Calculated properties

Task: estimate the transition-state theory on r2SCAN+rVV10 result for a single Ru adatom on two layers of pseudomorphic Ag on W(110) (remark: not checked against measurements; the adatom is partly embedded, or the surface buckles under it; probably depends on the cell's size; the added element's arrangement is assumed).
Answer: rate per path of hopping in the easiest direction (25 °C) 5.1e+06 s⁻¹, rate per path of hopping in the easiest direction (100 °C) 7.3e+07 s⁻¹, rate per path of hopping in the easiest direction (250 °C) 1.5e+09 s⁻¹ and rate per path of hopping in the easiest direction (400 °C) 8.1e+09 s⁻¹

Task: estimate the transition-state theory on r2SCAN+rVV10 result for a single Co adatom on 1 ML pseudomorphic Au/Ru(0001) (remark: not checked against measurements; the added element's arrangement is assumed).
Answer: rate per path of hopping in the easiest direction (25 °C) 1e+11 s⁻¹

Q: What does transition-state theory on r2SCAN+rVV10 give for a single Cu adatom on Ir(111) under 1.5% of biaxial compression (remark: not checked against measurements; only a scale, as the barrier is under 3 kT)?
A: The rate per path of hopping in the easiest direction (400 °C) is 1.4e+11 s⁻¹.

Q: What does transition-state theory on PBEsol with r2SCAN+rVV10's prefactor give for a single adsorbed iridium atom on (110)-oriented copper strained 3% in biaxial tension (remark: not checked against measurements; the adatom is metastable, as it's lower once it enters or rearranges the surface)?
A: The rate per path of hopping in the easiest direction (25 °C) is 2500 s⁻¹, the rate per path of hopping in the easiest direction (100 °C) is 150000 s⁻¹, the rate per path of hopping in the easiest direction (250 °C) is 1.7e+07 s⁻¹ and the rate per path of hopping in the easiest direction (400 °C) is 2.3e+08 s⁻¹.

Task: estimate the transition-state theory on RPBE with r2SCAN+rVV10's prefactor result for a single Ru adatom on the Mo(110) surface whose outermost layer is one-quarter Zn (remark: not checked against measurements; the added element's arrangement is assumed).
Answer: rate per path of hopping in the easiest direction (25 °C) 1.5e-08 s⁻¹, rate per path of hopping in the easiest direction (100 °C) 0.00016 s⁻¹, rate per path of hopping in the easiest direction (250 °C) 6.3 s⁻¹ and rate per path of hopping in the easiest direction (400 °C) 2200 s⁻¹

Task: estimate the transition-state theory on PBEsol with r2SCAN+rVV10's prefactor result for a single nickel atom on the (110) face of tantalum (remark: the same calculation in r2SCAN+rVV10 missed its lab check on barriers).
Answer: rate per path of hopping in the easiest direction (25 °C) 4700 s⁻¹, rate per path of hopping in the easiest direction (100 °C) 250000 s⁻¹, rate per path of hopping in the easiest direction (250 °C) 2.3e+07 s⁻¹ and rate per path of hopping in the easiest direction (400 °C) 2.8e+08 s⁻¹

Q: What does transition-state theory on rev-vdW-DF2 with r2SCAN+rVV10's prefactor give for a single Ge adatom on bare Si(100), with buckled dimers (p(2×2)) (remark: the same calculation in r2SCAN+rVV10 missed its lab check on barriers; probably depends on the cell's size)?
A: The rate per path of hopping in the easiest direction (25 °C) is 21000 s⁻¹, the rate per path of hopping in the easiest direction (100 °C) is 960000 s⁻¹, the rate per path of hopping in the easiest direction (250 °C) is 7.5e+07 s⁻¹ and the rate per path of hopping in the easiest direction (400 °C) is 8.4e+08 s⁻¹.

Task: estimate the transition-state theory on r2SCAN+rVV10 with RPBE's prefactor result for a single Cu adatom on the Co(0001) surface whose outermost layer is one-quarter Mg (remark: not checked against measurements; the added element's arrangement is assumed).
Answer: rate per path of hopping in the easiest direction (25 °C) 43 s⁻¹, rate per path of hopping in the easiest direction (100 °C) 6400 s⁻¹, rate per path of hopping in the easiest direction (250 °C) 1.9e+06 s⁻¹ and rate per path of hopping in the easiest direction (400 °C) 4.6e+07 s⁻¹